Calculated properties

compound & system & theory & remark & electron affinity χ [eV] \\
\hline
CdCl$_6$Sn & free-standing 2D crystal & SCAN & - & 4.97 \\
B$_2$NP & free-standing 2D crystal, uniaxially strained by -0.8% along a shortest lattice vector & PBEsol & - & 3.21 \\
BiSbSe$_3$ & free-standing 2D crystal, uniaxially strained by +1% along a shortest lattice vector & r²SCAN+D3(BJ) & doubtful & 5.07 \\
MoSTe & sheet, +3% biaxial strain in its plane & HSE06@PBE & doubtful & 3.29 \\
W2Se3Te & sheet, +0.8% biaxial strain in its plane & LDA & doubtful & 3.53 \\
BiSbS3 & sheet, on the lattice of BiSbSe3 & PBEsol & doubtful & 5.70 \\
P & sheet, +1.6% biaxial strain in its plane & revPBE & - & 3.91 \\
Bi$_3$GaSe$_3$Te$_3$ & free-standing 2D crystal & r2SCAN & doubtful & 5.02 \\
GeSe & free-standing 2D crystal & PBEsol & - & 3.44 \\
GeSb$_2$Te$_4$ & free-standing 2D crystal & PW91 & - & 4.14 \\
GeSSe & free-standing 2D crystal & PBE & doubtful & 5.61 \\
ordered W$_{0.5}$Mo$_{0.5}$Se$_2$ & free-standing 2D crystal, biaxial in-plane strain ε = -2% & HSE06 & - & 3.53 \\
Bi4Se3S3 & sheet & PBEsol & - & 3.84 \\
S$_2$W & free-standing 2D crystal, biaxial in-plane strain ε = +1% & HSE06 & - & 3.99 \\
SSeW & free-standing 2D crystal, uniaxially strained by +2% along a shortest lattice vector & PBEsol & - & 3.71 \\
O$_4$PbSn$_3$ & free-standing 2D crystal, ε$_{yy}$ = +1.6%, other strain components zero, y in-plane and ⊥ shortest lattice vector & PBE & doubtful & 2.53 \\
BiSbTe$_3$ & free-standing 2D crystal & r2SCAN & doubtful & 4.38 \\
ordered W$_{0.5}$Mo$_{0.5}$O$_3$ & free-standing 2D crystal, biaxial in-plane strain ε = +0.75% & LDA & doubtful & 7.45 \\
Bi$_2$InS$_6$Sb & free-standing 2D crystal & r²SCAN+D3(BJ) & doubtful & 4.72 \\
AsSSbTe$_2$ & free-standing 2D crystal & LAK & doubtful & 5.08 \\
Bi$_2$SnTe$_4$ & free-standing 2D crystal & PBE & - & 4.40 \\
SeTeTi & free-standing 2D crystal & PBE & - & 5.32 \\
S$_2$Ti & free-standing 2D crystal, same cell size and shape as ZrS$_2$ & PBE & - & 5.91 \\
Cl$_2$Mn & free-standing 2D crystal, same cell size and shape as CoCl$_2$ & HSE06 & - & 3.46 \\